* tetragonal MoRu2IrAl2 intermetallic (space group I4mm, No. 107): DFT-PBEsol E_f -0.6 eV per atom
* monoclinic SnWMoS6 (tin tungsten molybdenum sulfide) (space group Cm, No. 8): MACE-MPA-0+D3(BJ) (machine-learned potential) E_f -0.6 eV per atom
* cubic PdAg intermetallic (space group Fd-3m, No. 227): revTPSS (remark: doubtful: it includes the strain energy of another functional's geometry) E_f -0.1 eV per atom
* tetragonal Au3Hg2In3Te8 (gold mercury indium telluride) (space group P-4, No. 81): DFT-HSE06 E_f -0.3 eV per atom
* tetragonal Fe4Ir intermetallic (space group I4/m, No. 87): vdW-DF-C09 (remark: doubtful: it includes the strain energy of another functional's geometry) E_f 0.0 eV per atom
* LaCoBN (space group P4/nmm): DFT (LDA) E_f -1.2 eV per atom
* monoclinic MgCuZn intermetallic (space group Pm, No. 6): PET-MAD-S 1.6 (machine-learned potential) (remark: doubtful) E_f -0.1 eV per atom
* cubic Ca2PdAu intermetallic (space group Fm-3m, No. 225): DFT-HSE06 E_f -0.7 eV per atom
* orthorhombic NbAu intermetallic (space group Pmma, No. 51): MS-B86bl (remark: doubtful: it includes the strain energy of another functional's geometry) E_f -0.2 eV per atom
* rhombohedral SrRaSTe (space group R3m, No. 160): PET-MAD-S 1.6 (machine-learned potential) E_f -2.1 eV per atom
* orthorhombic NaLi2O9 (sodium lithium oxide) (space group Imm2, No. 44): rev-vdW-DF2 (remark: doubtful: it includes the strain energy of another functional's geometry) E_f -0.8 eV per atom
* orthorhombic CaNiSe2 (calcium nickel selenide) (space group Cmcm, No. 63): DFT-PBEsol E_f -1.0 eV per atom
* MoCu2 (space group Fd-3m): DFT-PBEsol E_f 0.2 eV per atom
* güggenite (Cu2MgO3): TM E_f -1.3 eV per atom
* tetragonal SrPtSn intermetallic (space group P4/nmm, No. 129): BEEF-vdW E_f -0.7 eV per atom
* monoclinic TiNb5N3 (titanium niobium nitride) (space group Cm, No. 8): optB88-vdW (remark: doubtful: it includes the strain energy of another functional's geometry) E_f -1.2 eV per atom